First-principles data

With DFT-PBE, we obtain for BiIn<sub>3</sub>O<sub>6</sub> (R3) (ε<sub>biax</sub> = -1.2% in the (11-20) plane) an atomic volume of 14.0 Å³/atom. With DFT-PBEsol, we obtain for wurtzite CuH (ε<sub>biax</sub> = -1% in the (10-10) plane) (remark: without LO-TO splitting) a highest Γ-point phonon frequency of 1203 cm^-1. With DFT-PBE, we obtain for MnSnNP (P3m1) (+1% uniaxial strain along [1-100], other dimensions held) a theoretical electronic band gap of 0.00 eV. With DFT-PBE, we obtain for TaWTiN<sub>3</sub> (Cm) (-0.5% [010] uniaxial strain) an atomic volume of 10.3 Å³/atom. With revPBE, we obtain for PtRuNi<sub>2</sub>Si<sub>4</sub> (Pm) an electronic density of states near the Fermi level (within about 0.2 eV) of 0.302 states/eV per atom. With SevenNet-l3i5 (machine-learned potential), we obtain for Li2GaAlO4 (C2/m) (+2% biaxial strain in the (001) plane) an energy relative to the unstrained structure of 4.961 meV per atom and an avg. in-plane stress (+ = tension) of 4.356 GPa. With rev-vdW-DF2, we obtain for CdPbO<sub>2</sub> (P4mm) a formation energy of -1.03 eV per atom. With DFT (LDA), we obtain for Ti2GeSi3 (P2/c) (-1% biaxial strain in the (001) plane) an electronic density of states near the Fermi level (within about 0.4 eV) of 0.355 states/eV per atom. Calculations on Cd<sub>3</sub>SeTe<sub>2</sub> (Imm2) (ε<sub>biax</sub> = -0.75% in the (010) plane) with DFT-r2SCAN yield a maximum first-shell Se–neighbour separation r<sub>max</sub> of 2.684 angstrom and a strain along the (010) plane normal of 0.720 %. Calculations on NbO<sub>2</sub> (I4<sub>1</sub>/a) with MACE-MPA-0 (machine-learned potential) yield an atomic volume of 12.2 Å³/atom. Calculations on an isolated sheet of InSe with DFT-PBEsol yield an average two-dimensional elastic modulus E<sub>2D</sub> of 49.86 N/m. With DFT-PBE, we obtain for TiSiC2 (R3m) (+1% uniaxial strain along [0001]) a mean ε<sub>trans</sub> of -0.206 %.